{"compound": "platinum(IV) selenide", "space_group": "R-3m, rhombohedral", "system": "two-dimensional (2D) nanosheet, 2 layers", "method": "r2SCAN+D3(BJ)", "ionization energy [eV]": 5.5}
{"compound": "Hf2PtS3Se3", "space_group": "Cm, monoclinic", "system": "two-dimensional (2D) nanosheet, 2 layers", "method": "MS1", "remark": "doubtful", "ionization energy [eV]": 5.8}
{"compound": "Ca2Au2AsSb", "space_group": "P3m1, trigonal", "system": "(11-20) slab, 9.0 Å film", "method": "MVS", "ionization energy [eV]": 4.5}
{"compound": "ZrPtSSe3", "space_group": "Pm, monoclinic", "system": "two-dimensional (2D) nanosheet, 1 layer", "method": "r2SCAN+D3(BJ)-ATM", "remark": "doubtful", "ionization energy [eV]": 5.7}
{"compound": "SiSn", "space_group": "I213", "system": "(001) surface, 7.1 Å film, hydrogen-capped", "method": "LDA", "ionization energy [eV]": 4.2}
{"compound": "K2NaNbO4", "space_group": "I-4", "system": "(100) surface, 11.4 Å film", "method": "HSE06", "ionization energy [eV]": 5.9}
{"compound": "Tl2ZrSe3", "space_group": "P21/m, monoclinic", "system": "(010) slab, 6.0 Å film", "method": "HSE03", "ionization energy [eV]": 5.6}
{"compound": "MgSc2MnO6", "space_group": "R-3, rhombohedral", "system": "(11-20) slab, 10.5 Å film", "method": "PBEsol", "ionization energy [eV]": 5.4}
{"compound": "ZnSeF", "space_group": "C2, monoclinic", "system": "(100) slab, 13.6 Å film", "method": "HSEsol", "ionization energy [eV]": 6.3}
{"compound": "SnSSe", "system": "neutral vacant Sn site (VSn) (next to 4 S and 2 Se) in a sheet, 24-atom cell", "method": "HSE06", "ionization energy [eV]": 6.2}
{"compound": "NiGaO3", "space_group": "R-3, rhombohedral", "system": "(001) slab, 8.8 Å film", "method": "HSE03", "ionization energy [eV]": 6.6}
{"compound": "chalcopyrite AISe", "space_group": "I-42d, tetragonal", "system": "(110) slab, 4.3 Å film", "method": "LDA", "ionization energy [eV]": 6.0}
{"compound": "Mg2CdZnSe4", "space_group": "I-42m", "system": "(100) surface, 11.8 Å film", "method": "PBEsol", "ionization energy [eV]": 6.0}
{"compound": "SrPtO3", "space_group": "R-3, rhombohedral", "system": "(11-20) slab, 11.1 Å film", "method": "MS1", "ionization energy [eV]": 4.5}
{"compound": "AgCd2AlS4", "space_group": "I-42m, tetragonal", "system": "(100) slab, 14.3 Å film", "method": "PBEsol", "ionization energy [eV]": 6.3}
{"compound": "PbCd2Se3", "space_group": "C2/c, monoclinic", "system": "(010) slab, 12.3 Å film", "method": "HSE06", "ionization energy [eV]": 5.1}